DFT results

compound  case  theory  remark  NQCC C_Q for ¹⁷O [MHz]
InGaZnO4 in the amorphous phase  O atom (bonded to 2 Ga and 1 Zn; 3.01 Å from the defect) at interstitial H (charge -1; as H on metal; nearest metals Zn at 1.7 Å, Zn at 1.8 Å, Ga at 3.0 Å, Ga at 3.0 Å and Zn at 3.2 Å)  LAK on r2SCAN geometries  such values missed their lab check; a learned potential made the glass; usually not the lowest form at this charge  3.76